CaV2Ga4 [I4/mmm], neutral V-on-Ca antisite, 28-atom cell, from the pure elements by r2SCAN (remark: doubtful: the cells may be in different spin or electronic states, so their differences needn't come from the stated change) -> E_form 0.80 eV
Ru4RhAl5 [P4/mmm], (101) surface, 8.7 Å film by HSE12s+SOC -> electronic DOS in a window of about ±0.2 eV centered on the Fermi energy 0.264 states/eV per atom
CdSn7O8 [#38] by HSE06+D3(BJ) (remark: doubtful: it includes the strain energy of another functional's geometry) -> formation enthalpy -1.26 eV atom⁻¹
BiP [P2/m], neutral Bi vacancy, 32-atom cell by rMS-RPBEl -> electronic DOS in a window of about ±0.4 eV centered on the Fermi energy 0.280 states/eV per atom
Rb2ScInBr6 [#148], neutral vacant Rb site, 30-atom supercell, referenced to the pure elements by r2SCAN -> E_form 4.10 eV
NbW3MoC5 [#156], neutral vacant C site (site 3 of 5), 40-atom supercell, referenced to the pure elements by HSE06 (remark: doubtful: it includes the strain energy of another functional's geometry) -> E_form 2.66 eV
Ru3RhAl4(1 0 0) slab [#139], 10.5 Å thick film by HSE06 -> calculated band gap 0.00 eV
LaNbMnGe2(1 0 0) slab [#119], 8.1 Å thick film by r2SCAN -> electronic DOS in a window of about ±0.2 eV centered on the Fermi energy 0.566 states/eV per atom, spin polarisation in the vicinity of the Fermi level 6.38 %, maximum site-projected spin moment 3.564 Bohr magnetons
Pd2CuSn [#123], neutral vacant Cu site, 32 atoms per supercell by r2SCAN+D3(BJ)-ATM -> electronic DOS in a window of about ±0.4 eV centered on the Fermi energy 0.356 states/eV per atom
Ti2IrGe2 [#128], neutral H interstitial, 40 atoms per supercell by PBEsol -> electronic DOS in a window of about ±0.4 eV centered on the Fermi energy 0.644 states/eV per atom
AuAlClBr3 [#1], isolated sheet, layer count 2 by rVV10 -> cleavage energy 0.26 J/m²
Cd4Zn2S5Se [P3m1] by BEEF-vdW -> calculated largest gap near EF 0.634 eV, calculated E_LUMO − E_HOMO 0.634 eV